When Ni migration by the vacancy mechanism in MoC [P-6m2] (on Mo's site, paired with a vacancy of Mo) is calculated with r2SCAN meta-GGA, the Bader charge of Ni (at the transition state) is 0.51 e, the magnetic moment of Ni (at the transition state) is 0 μB, the relaxation volume (at the transition state) is -1.9 Å³, the shortest Ni-C distance (at the transition state) is 2.15 Å and the shortest Ni-Mo distance (at the transition state) is 2.73 Å.